DFT results

Crystal & Space group & Case & Theory & Result \\
\hline
SiO2 & Fddd & +1% biaxial strain in the (001) plane & LDA & directionally averaged hole effective mass (harmonic mean) 2.268 m_e \\
Sc₂ZnSnO₆ & No. 187 & - & PBEsol & directionally averaged hole effective mass (harmonic mean) 6.589 m_e \\
CdZnS2 & P3m1 & +3% biaxial strain in the (0001) plane & PBE & directionally averaged hole effective mass (harmonic mean) 0.378 m_e; strain energy per atom 12.35 meV per atom; mean in-plane normal stress in the tension-positive convention 2.939 GPa \\
ordered CuCl₀.₇₅Br₀.₂₅ & No. 156 & - & PBEsol & directionally averaged hole effective mass (harmonic mean) 0.644 m_e \\